First-principles data

According to r²SCAN+rVV10, the reaction Si-H* + Ru(EtCp)(dmpd) → Si-Ru(dmpd)* + EtCpH (with further changes of bonds; Ru(EtCp)(dmpd) = (2,4-dimethylpentadienyl)(ethylcyclopentadienyl)ruthenium) on Si(100)-(2×1), with one H on each dimer atom (1.18 nm² cell) (remark: not checked against measurements) has an E(adsorbed products) − E(separated reactants) of 0.33 eV. At the r²SCAN+rVV10 level, the reaction O-H* + MoO2Cl2 → O-MoO2Cl* + HCl at a full inhibitor layer of butanoic acid (bound by nPrCOOH + OH* → C4H7O2* + H2O; 4.5 per nm²) on amorphous Al$_2$O$_3$ film surface with an areal OH density of 7.2/nm² (1.11 nm² cell) (remark: not checked against measurements; one patch of a glass that a learned potential made; the slab has a lower form) shows an overall reaction energy, separated reactants to separated products of 1.18 eV. According to RPBE//rev-vdW-DF2, the reaction RhO(Cp)* → RhO* + (Cp)* on Rh(111) (remark: this method puts whole depositions too far uphill) has a ΔE of reaction with adsorbates at infinite separation of 0.62 eV. According to optB88-vdW//rev-vdW-DF2, the surface reaction CHNC(a) → CH(a) + CN(a) over Si-terminated IrSi(011) (axes b < a < c) (remark: not checked against measurements) has a ΔE of reaction with adsorbates at infinite separation of 0.43 eV.